Simulation summary

## hydroxylated monoclinic HfO2(-111), with 2.3 terminal OH and 2.3 bridging OH per nm², surface Hf atom (bonded to 6 O, and to O of the adsorbate; 1.6 Å below the adsorbate-free surface's top heavy atom) beside the adsorbed product of the step O-Hf(MeCp)2(OMe)* + H2O → O-Hf(MeCp)2(OH)* + MeOH (earlier: Hf(MeCp)2Me(OMe) binds at O-H and loses Me as CH4), coverage 0.76 per nm²
HSE06 ΔSCF on r²SCAN+rVV10 geometries results
remark: its lab check passed, but had no case like this; its calibration, in a metal, may not carry over; the product may have lower forms; less sure for a transition metal in a compound
Hf 4f7/2 core ionization energy (relative to the vacuum level of the surface with no adsorbate, calibrated using one experimental peak): 21.47 eV